V_Se in CaYCuTeSe2 (Cmcm, No. 63) was studied in DD-RSH-CAM (remark: further charges may be stable), where its E(+2/+1) - E_VBM equals 0.67 eV, its E_CBM - E(+2/+1) equals 1.07 eV, its E(+1/0) - E_VBM equals 0.94 eV and its donor ionization energy (+1/0) equals 0.81 eV. Sn_In in CuAuIn2S4 (Fmm2, No. 42) was studied in HSE06, where its E(+1/0) - E_VBM equals 1.42 eV, its donor ionization energy (+1/0) equals 0.34 eV, its acceptor ionization energy (0/−1) equals 1.52 eV and its E_CBM - E(0/−1) equals 0.23 eV.